Simulation summary

We ran r²SCAN+D4 on H6KNa4Rb (C2/m) (remark: doubtful) and found that its directionally averaged hole effective mass (harmonic mean) is 1.743 m_e. We ran r²SCAN+rVV10 on Al3W (P4/mmm) and found that its calculated bandgap is 0.00 eV. We ran PET-OMat-S (machine-learned potential) on CuAgZnSiSe4 (I-4) and found that its E_f is -0.37 eV per atom. We ran hybrid DFT (HSE06) on HgMgP4Sn2 (I-4) and found that its calculated bandgap is 1.32 eV. We ran rMS-RPBEl on Zr2SSeTe2 (P3m1) and found that its DOS near EF (about ±0.2 eV) is 0.166 states/eV per atom. We ran HSE12s on PdGe (P213) and found that its minimum optical phonon frequency ω_min at the Γ point (imaginary modes negative) is 56.38 cm-1. When BaHf4O12Sr3 (P4/mmm) is calculated with DFT (PBEsol), the B0 is 175 GPa. When ordered Ta0.25Nb0.75Pt (Fmm2) is calculated with DFT (r2SCAN), the D_calc is 15.88 g/cc, the average distance from each atom to its closest neighbor is 2.786 angstrom, the a is 5.578 angstrom, the lattice parameter b is 9.256 angstrom, the c-axis lattice parameter is 10.05 angstrom and the Nb–neighbour distance averaged over the 12 closest atoms is 2.844 angstrom.